Simulation summary

Crystal  Case  Functional  Result
gaseous PF2Cl  name: chlorodifluorophosphine  ωB97X-D3(BJ)  Hirshfeld charge on the P atom 0.35 e; Hirshfeld charge on each F atom -0.13 e; Hirshfeld charge on the Cl atom -0.09 e
gaseous P(CF3)2  name: bis(trifluoromethyl)phosphorus  ωB97X-D3(BJ)  Hirshfeld charge on the P atom 0.16 e; Hirshfeld charge on each trifluoromethyl ligand -0.08 e; Hirshfeld spin population on the P atom 0.85; Hirshfeld spin population on each trifluoromethyl ligand 0.07